Computed values

## ZnCuAuBa (R3m, #160)
SevenNet-l3i5 (machine-learned potential) results
remark: without LO-TO splitting
highest zone-center phonon frequency: 186 cm-1

## CdCu2GeS2Se2 (Fmm2, #42)
PBEsol results
formation energy: -0.38 eV/atom